[r2SCAN+D3(BJ)] hexagonal Sb2Te (space group P-3m1, #164), -0.75% biaxial strain in the (10-10) plane: density of states within about 0.2 eV of the Fermi level = 0.075 states/eV per atom, energy relative to the unstrained cell = 0.643 meV/atom, mean in-plane stress, positive in tension = -0.417 GPa
[DFT-HSE06] LiCaRuGa3 intermetallic (space group R3m, #160), -0.75% biaxial strain in the (0001) plane: density of states within about 0.2 eV of the Fermi level = 0.449 states/eV per atom, energy relative to the unstrained cell = 0.854 meV/atom, mean in-plane stress, positive in tension = -1.120 GPa
[PBEsol+SOC] magnesium hafnium nitride (MgHf3N) (space group Pm-3m, #221): density of states within about 0.2 eV of the Fermi level = 0.557 states/eV per atom
[vdW-DF-cx] AuLiCu2 intermetallic (space group P4/mmm, #123): density of states within about 0.2 eV of the Fermi level = 0.292 states/eV per atom, mean Fermi velocity = 8.116 10⁵ m/s
[DFT-PBEsol] 1T-TaSe2: density of states within about 0.2 eV of the Fermi level = 0.525 states/eV per atom, mean Fermi velocity = 5.197 10⁵ m/s
[DFT-r2SCAN] Ti6AlSb2 (space group P-62m): density of states within about 0.2 eV of the Fermi level = 0.431 states/eV per atom
[LAK] strontium palladium rhodium germanide (SrPdRhGe2) (space group I-4m2, #119), on the lattice of CaPdRhGe2: density of states within about 0.2 eV of the Fermi level = 0.609 states/eV per atom
[DFT-HSE06] BaHfBi2 intermetallic (space group R-3m, #166): density of states within about 0.2 eV of the Fermi level = 0.154 states/eV per atom, mean Fermi velocity = 6.038 10⁵ m/s, shear modulus (Hill average) = 26.47 GPa, Young's modulus (Hill average) = 67.05 GPa, elastic constant C11 = 79.15 GPa, elastic constant C12 = 24.38 GPa
[optB86b-vdW] D019 WIr3 (space group P63/mmc, #194) (remark: doubtful): density of states within about 0.2 eV of the Fermi level = 0.626 states/eV per atom
[DFT-PBEsol] Sr3PdAs4 (space group Immm), +2.4% biaxial strain in the (001) plane, other dimensions held: density of states within about 0.2 eV of the Fermi level = 0.306 states/eV per atom, energy relative to the unstrained cell = 11.10 meV/atom, mean in-plane stress, positive in tension = 2.663 GPa
[HISS] Ta2Mo3IrAl2 (space group P4mm): density of states within about 0.2 eV of the Fermi level = 0.458 states/eV per atom
[DFT-HSE06] copper cadmium arsenide (CuCdAs) (space group P63mc, #186): density of states within about 0.2 eV of the Fermi level = 0.027 states/eV per atom, shear modulus (Hill average) = 23.40 GPa, Young's modulus (Hill average) = 62.56 GPa, elastic constant C11 = 122.5 GPa, elastic constant C12 = 52.17 GPa, elastic constant C13 = 34.34 GPa
[r2SCAN+D3(BJ)-ATM] TiCuGa2 intermetallic (space group P4/mmm, #123): density of states within about 0.2 eV of the Fermi level = 0.386 states/eV per atom, mean Fermi velocity = 5.174 10⁵ m/s
[WC+SOC] Ti2ZnGa intermetallic (space group I4/mmm, #139), on the lattice of Ti2ZnSn: density of states within about 0.2 eV of the Fermi level = 1.041 states/eV per atom, mean Fermi velocity = 3.177 10⁵ m/s
[DFT-PBEsol] silver nickel antimonide (AgNiSb2) (space group P-3m1, #164): density of states within about 0.2 eV of the Fermi level = 0.356 states/eV per atom, mean Fermi velocity = 7.514 10⁵ m/s, Drude plasma energy (mean over directions) = 5.691 eV, Drude plasma energy (in the basal plane) = 6.231 eV, Drude plasma energy (along c) = 4.416 eV, resistivity times mean free path, ρλ (mean over directions) = 13.41 10⁻¹⁶ Ω m²
[GAM] LaMgZn2Al2 (space group P-3m1) (remark: doubtful: it relaxed to a cell whose proportions differ from the given one's by over 8%): density of states within about 0.2 eV of the Fermi level = 0.531 states/eV per atom
[rev-vdW-DF2] TaPdTe3S (space group P3m1, #156): density of states within about 0.2 eV of the Fermi level = 0.593 states/eV per atom
[rVV10] CdGeSeTe (space group P3m1, #156): density of states within about 0.2 eV of the Fermi level = 0.354 states/eV per atom
[rev-vdW-DF2] vanadium molybdenum nitride (VMo3N4) (space group P-6m2, #187), +3.6% shear strain between [0001] and [1-100]: density of states within about 0.2 eV of the Fermi level = 0.373 states/eV per atom, energy relative to the unstrained cell = 9.357 meV/atom, shear stress = 8.661 GPa
[SOGGA] WC-type NbN: density of states within about 0.2 eV of the Fermi level = 0.123 states/eV per atom
[DFT-HSE06] YHfN (space group P-6m2): density of states within about 0.2 eV of the Fermi level = 0.260 states/eV per atom, shear modulus (Hill average) = 83.27 GPa, Young's modulus (Hill average) = 203.6 GPa, elastic constant C11 = 274.1 GPa, elastic constant C12 = 76.07 GPa, elastic constant C13 = 42.36 GPa
[DFT-HSE06] calcium cobalt oxide (CaCo2O6) (space group P-31m, #162) (remark: doubtful: the cells may be in different spin or electronic states, so their differences needn't come from the stated change): density of states within about 0.2 eV of the Fermi level = 0.136 states/eV per atom, largest spin moment on one atom = 1.056 μB
[DFT-PBEsol] Pt7Ni intermetallic (space group Fm-3m, #225) (remark: doubtful): density of states within about 0.2 eV of the Fermi level = 1.668 states/eV per atom
[AM05] Au2CdPbS2Se2 (space group Fmm2, #42), on the lattice of Ag2CdPbS2Se2: density of states within about 0.2 eV of the Fermi level = 0.466 states/eV per atom
[revTPSS] Sr2CaAg3 (space group P4/mmm): density of states within about 0.2 eV of the Fermi level = 0.762 states/eV per atom
[WC] MgPt3Ag2 intermetallic (space group P-3m1, #164): density of states within about 0.2 eV of the Fermi level = 0.277 states/eV per atom
[WC] Pd2AgZn6 intermetallic (space group P-62m, #189): density of states within about 0.2 eV of the Fermi level = 0.283 states/eV per atom
[DFT-r2SCAN] lanthanum aluminum silicide (LaAlSi) (space group P-6m2, #187), on the lattice of LaAlGe: density of states within about 0.2 eV of the Fermi level = 0.238 states/eV per atom
[DFT-PBEsol] NbNi6Sn intermetallic (space group P4/mmm, #123): density of states within about 0.2 eV of the Fermi level = 0.603 states/eV per atom, shear modulus (Hill average) = 91.88 GPa, Young's modulus (Hill average) = 240.2 GPa, elastic constant C11 = 304.0 GPa, elastic constant C12 = 160.1 GPa, elastic constant C13 = 163.5 GPa
[DFT (LDA)] magnesium cobalt germanide (MgCoGe) (space group P4/nmm, #129): density of states within about 0.2 eV of the Fermi level = 0.625 states/eV per atom
[DFT-HSE06] GeHf3C3Sn (space group Pmm2, #25): density of states within about 0.2 eV of the Fermi level = 0.322 states/eV per atom
[r2SCAN+SOC] SrAu2MgGe (space group Imm2): density of states within about 0.2 eV of the Fermi level = 0.446 states/eV per atom